Computed values

Calculations on hafnium titanate (HfTiO$_4$) [P2$_1$2$_1$2] with LAK (remark: doubtful) yield an electron effective mass of 5.35 electron masses.
Calculations on CaSc$_2$SnO$_6$ [R$\bar{3}$] with PBE yield an electron effective mass of 0.66 electron masses.
With PBEsol, we obtain for Cu$_4$In$_3$AlO$_8$ [P2/m] (under an applied pressure of 4 GPa) an electron effective mass of 0.51 electron masses.
Calculations on Cs$_2$PbCdCl$_6$ [P4/mmm] (+1% (001) biaxial strain, out-of-plane dimension fixed) with WC yield an electron effective mass of 0.37 electron masses.
With r²SCAN, we obtain for Sc$_5$InAlN$_7$ [Cm] (-2.4% (001) biaxial strain) an electron effective mass of 0.43 electron masses.
With GFN1-xTB (tight binding), we obtain for Mo$_4$SSe$_7$ [Cm] (remark: doubtful: it relaxed to a cell whose proportions differ from the given one's by over 8%) an electron effective mass of 1.03 electron masses.
Calculations on Sn4S5Se3 [P3m1] (-1.5% biaxial strain in the (0001) plane) with PBE+D3(BJ) (remark: doubtful: the gap is so narrow that the bands may be inverted) yield an electron effective mass of 0.33 electron masses.
Calculations on GeSi$_5$N$_8$ [I$\bar{4}$] with PBEsol yield an electron effective mass of 0.64 electron masses.
Calculations on sodium thioantimonite (Na$_3$SbS$_3$) [R3c] (under an applied pressure of 6 GPa) with GLLB-SC (remark: doubtful) yield an electron effective mass of 0.86 electron masses.
With BLYP, we obtain for Ruddlesden-Popper Sr$_2$ZrO$_4$ [I4/mmm] (-4.5% (001) biaxial strain) (remark: doubtful) an electron effective mass of 0.51 electron masses.
With LDA, we obtain for Pb2ZrHfO6 [R3m] (+1.6% uniaxial strain along [0001]) an electron effective mass of 0.33 electron masses.
Calculations on ScInGa2O6 [P-3m1] with PBE yield an electron effective mass of 0.29 electron masses.
With PBEsol, we obtain for beta-magnesium arsenide [P$\bar{3}$m1] (remark: doubtful) an electron effective mass of 0.32 electron masses.
With GFN1-xTB (tight binding), we obtain for GeSi$_4$ [R3m] (ε_[0001] = +1%, uniaxial) an electron effective mass of 0.35 electron masses.
Calculations on CdZnGe$_4$O$_{10}$ [Amm2] with PBEsol yield an electron effective mass of 0.21 electron masses.
Calculations on ScPb$_2$NbO$_6$ [Pmm2] (-3% (010) biaxial strain) with PBEsol (remark: doubtful) yield an electron effective mass of 0.78 electron masses.
Calculations on BaCaSn$_2$O$_6$ [P4/mmm] with PBEsol yield an electron effective mass of 0.17 electron masses.
With LDA, we obtain for GaAlN$_2$ [Pmn2$_1$] (+0.8% (001) biaxial strain) an electron effective mass of 0.25 electron masses.
With revTPSS, we obtain for Li$_2$MnV$_3$O$_8$ [R3m] (ε_[0001] = -1%, uniaxial) an electron effective mass of 1.82 electron masses.
Calculations on GaAl$_6$N$_7$ [R3m] (-3% (0001) biaxial strain) with LDA yield an electron effective mass of 0.37 electron masses.
Measurements on SiC (α, P63mc) find an electron mass of 0.6 m_e (averaged effective mass). With GFN1-xTB (tight binding), we obtain for 24R-silicon carbide an electron effective mass of 0.58 electron masses.
With PBE+D3(BJ), we obtain for AlB$_7$N$_8$ [Fmm2] (under an applied pressure of 1 GPa) an electron effective mass of 0.87 electron masses.
With PBEsol, we obtain for cesium platinum iodide (Cs$_2$PtI$_6$) [Fm$\bar{3}$m] an electron effective mass of 0.32 electron masses.
With r²SCAN, we obtain for wurtzite AlN [P63mc] (+2% uniaxial strain along [11-20]) an electron effective mass of 0.31 electron masses.
Calculations on tetraphosphorus pentasulfide (P$_4$S$_5$) [P2$_1$/m] (ε_[001] = -0.75%, uniaxial) with r2SCAN+D3(BJ) (remark: doubtful) yield an electron effective mass of 0.89 electron masses.
Calculations on Ba4Ti2PtO10 [Cmce] (+3% uniaxial strain along [010]) with PBEsol (remark: doubtful) yield an electron effective mass of 1.51 electron masses.
Calculations on KInS$_2$ [R$\bar{3}$m] (+1.5% (0001) biaxial strain) with PBEsol yield an electron effective mass of 0.20 electron masses.
Calculations on B-Ta2O5 [C2/c] (+2.25% biaxial strain in the (010) plane, other dimensions held) with r²SCAN (remark: doubtful) yield an electron effective mass of 1.29 electron masses.
Calculations on Ca$_2$PI [R$\bar{3}$m] (ε_[11$\bar{2}$0] = +2.4%, uniaxial) with GLLB-SC (remark: doubtful) yield an electron effective mass of 0.49 electron masses.
Calculations on Pb$_6$MgSe$_7$ [R$\bar{3}$m] with r²SCAN yield an electron effective mass of 0.22 electron masses.
With PBEsol, we obtain for Li2VBiO6 [R3] (on the lattice of Li2NbBiO6) (remark: doubtful) an electron effective mass of 0.69 electron masses.
Calculations on chalcopyrite beryllium silicon nitride ([001] axis strained by +1.6%, remaining dimensions unchanged) with PBE yield an electron effective mass of 0.39 electron masses.